Calculated properties

At the HSE06 ΔSCF on r2SCAN geometries level, lead on the magnesium site (PbMg) in rocksalt magnesium monoxide (charge 0, atom: Mg with 6 O at 1.95 to 2.13 Å, 4.3 Å from the defect) (remark: such values missed their lab check, which had only other elements; the frozen core may make Mg's shifts 10 to 20% too large) shows a ΔEB(Mg 2p) relative to the perfect crystal of -0.38 eV. According to HSE06-D3(BJ)//r2SCAN+rVV10, the reaction SiH3* → SiH2* + H* (decomposition of an adsorbed fragment; the group's H moves to a surface Ge atom that is two bonds from its site, and its Si atom bonds to a surface Ge atom that is two bonds from its site) at the two atoms of one dimer (Ge-SiH3 and Ge-H) on otherwise clean germanium(001)-2×1, strained by −1.5% in-plane (2.48 nm² cell) (remark: not checked against measurements) has a ΔE to the best-site product found of -0.23 eV. According to harmonic transition-state theory on optB88-vdW//rev-vdW-DF2, the reaction Al(CH3CH(CH2)CH3)Cl2* → Al(CH3CH(CH2)CH3)Cl* + Cl* on Al/Ru-terminated RuAl(110) (remark: the same calculation in rev-vdW-DF2 missed its lab check on barriers) has a log10 of the forward rate coefficient in s⁻¹ at 200 °C of 10.2, a log10 of the forward rate coefficient in s⁻¹ at 300 °C of 10.7, a log10 of the forward rate coefficient in s⁻¹ at 400 °C of 11.0, a log10 of the reverse rate constant in s⁻¹ at 300 °C, per site at unit coverages of 11.7 and a log10 γ at 300 °C, γ = reaction probability per gas-surface collision of 0.0. According to r2SCAN meta-GGA, chromium on the rhodium site (CrRh) in rhodium monosilicide in Pnma has a Bader charge on Cr of 0.77 e, a Cr magnetic moment of 2.70 Bohr magnetons, a trace of the relaxation volume tensor of 0.9 Å3, a d_min(Cr-Si) of 2.46 Å and a d_min(Cr-Rh) of 2.78 Å.